Simulation summary

DFT (r2SCAN) gives AgZnAl (P3m1, #156) a reflectance (450 nm) of 76 %, a reflectance (550 nm) of 80 %, a reflectance (633 nm) of 81 % and a reflectance (650 nm) of 81 %. DFT (r2SCAN) gives Sc4AgGaAl2 (R-3m, #166) a colour CIELAB (L*) of 78, a colour CIELAB (a*) of 1, a colour CIELAB (b*) of 3 and a colour CIELAB (C*) of 3.